DFT results

At the HISS level, O vacancy with 2 added Cl atoms near the amorphous Al2O3/amorphous InGaZnO4 interface (0.6 Å into the amorphous Al2O3 from interface 1) (remark: one site in one model; shallow levels aren't counted) shows a stable charge with the Fermi level at the VBM of amorphous InGaZnO4 of 2 e and a stable charge with the Fermi level at the CBM of amorphous InGaZnO4 of 0.00 e. According to r2SCAN meta-GGA, an O vacancy near the interface of amorphous SiO2 on amorphous InGaZnO4 (3.1 Å into the amorphous InGaZnO4 from interface 2) (remark: one site in one model; shallow levels aren't counted; a lower structure may be missing) has a stable charge with the Fermi level at the VBM of amorphous InGaZnO4 of 2 e and a stable charge with the Fermi level at the CBM of amorphous InGaZnO4 of 0.00 e.